Simulation summary

Within SevenNet-0 (machine-learned potential), Ga3CuCo (P3m1) (remark: without LO-TO splitting) is found to have a top zone-centre optical mode of 231 cm^-1.
CrMo3N4 (P-3m1) was studied in PBEsol (remark: without LO-TO splitting), where its top zone-centre optical mode equals 626 cm^-1.
Zr2HfCN2 (Immm) was studied in SevenNet-l3i5 (machine-learned potential) (remark: without LO-TO splitting), where its top zone-centre optical mode equals 572 cm^-1.
Within SevenNet-l3i5+D3(BJ) (machine-learned potential), Sn3MgO4 (Pmm2) (remark: without LO-TO splitting) is found to have a top zone-centre optical mode of 554 cm^-1.
Within PET-OMat-S (machine-learned potential), Zn3HgCdS5 (R3m) (remark: without LO-TO splitting) is found to have a top zone-centre optical mode of 324 cm^-1.
Within PBEsol, Ag2Na3Cl5 (Immm) (remark: without LO-TO splitting) is found to have a top zone-centre optical mode of 215 cm^-1.
Sn4Cu3Au (P-3m1) was studied in PBEsol (remark: without LO-TO splitting), where its top zone-centre optical mode equals 231 cm^-1.
IrMn2Mg (Ama2) was studied in MACE-MPA-0 (machine-learned potential) (remark: not the ground state; without LO-TO splitting), where its top zone-centre optical mode equals 349 cm^-1.
PdPtSi2 (Pmn2_1) was studied in SevenNet-0 (machine-learned potential) (remark: without LO-TO splitting), where its top zone-centre optical mode equals 326 cm^-1.
VWO4 (Cmmm) was studied in LDA (remark: without LO-TO splitting), where its top zone-centre optical mode equals 746 cm^-1.
Within SevenNet-l3i5+D3(BJ) (machine-learned potential), ZrSn3S8 (C2/m) (remark: without LO-TO splitting) is found to have a top zone-centre optical mode of 333 cm^-1.
Within PET-OMat-S (machine-learned potential), ordered Ta0.5Nb0.5N (Cmc2_1) (remark: without LO-TO splitting) is found to have a top zone-centre optical mode of 587 cm^-1.
ordered Sc0.6In0.4N (Immm) was studied in PET-OMAD-S (machine-learned potential) (remark: without LO-TO splitting), where its top zone-centre optical mode equals 601 cm^-1.
Cu3AgO2 (Cmce) was studied in MACE-MPA-0 (machine-learned potential) (remark: without LO-TO splitting), where its top zone-centre optical mode equals 592 cm^-1.
Within MACE-MPA-0+D3(BJ) (machine-learned potential), Al2CS (P3m1) (remark: without LO-TO splitting) is found to have a top zone-centre optical mode of 726 cm^-1.
Cd2AsI (R3m) was studied in PET-OMat-S (machine-learned potential) (remark: without LO-TO splitting), where its top zone-centre optical mode equals 201 cm^-1.
Within PBE, WTa2Si6 (C222) (remark: without LO-TO splitting) is found to have a top zone-centre optical mode of 418 cm^-1.
Within PET-OMat-S (machine-learned potential), Cu2AgWTi (I4mm) (remark: without LO-TO splitting) is found to have a top zone-centre optical mode of 231 cm^-1.
Within PET-OMAD-S (machine-learned potential), Sn2GeSi (P3m1) (remark: without LO-TO splitting) is found to have a top zone-centre optical mode of 319 cm^-1.
Within MEAM (force field), NiCoFe (C2/m) (remark: without LO-TO splitting) is found to have a top zone-centre optical mode of 290 cm^-1.
Within PET-OMat-S (machine-learned potential), FeNiAs4 (R-3m) (remark: without LO-TO splitting) is found to have a top zone-centre optical mode of 213 cm^-1.
Within PET-OMAD-S (machine-learned potential), AlGa2PAs2 (P3m1) (remark: without LO-TO splitting) is found to have a top zone-centre optical mode of 407 cm^-1.
Within PBE, ordered AlP0.6As0.4 (R3m) (remark: without LO-TO splitting) is found to have a top zone-centre optical mode of 452 cm^-1.
Within rev-vdW-DF2, BiSbSe3 (R3m) (remark: without LO-TO splitting) is found to have a top zone-centre optical mode of 187 cm^-1.
TaVF (Cm) was studied in PET-MAD-S 1.6 (machine-learned potential) (remark: doubtful: it relaxed to a cell whose proportions differ from the given one's by over 8%; without LO-TO splitting), where its top zone-centre optical mode equals 366 cm^-1.
Within MACE-MPA-0 (machine-learned potential), IrCoGeSi (P21) (remark: without LO-TO splitting) is found to have a top zone-centre optical mode of 421 cm^-1.
Within MACE-MPA-0 (machine-learned potential), Pd3Pt2 (C2/m) (remark: without LO-TO splitting) is found to have a top zone-centre optical mode of 196 cm^-1.
Within MACE-MPA-0 (machine-learned potential), Ni5Pd (C2/m) (remark: without LO-TO splitting) is found to have a top zone-centre optical mode of 267 cm^-1.
Al5Ni4Pt (P4/mmm) was studied in PBEsol (remark: without LO-TO splitting), where its top zone-centre optical mode equals 370 cm^-1.
PdPtSi (P-62m) was studied in PET-OMAD-S (machine-learned potential) (remark: without LO-TO splitting), where its top zone-centre optical mode equals 381 cm^-1.
Within MACE-MPA-0 (machine-learned potential), ordered GaAs0.8Sb0.2 (R3m) (remark: without LO-TO splitting) is found to have a top zone-centre optical mode of 245 cm^-1.
Zn5S2SeTe2 (Imm2) was studied in PBE (remark: without LO-TO splitting), where its top zone-centre optical mode equals 281 cm^-1.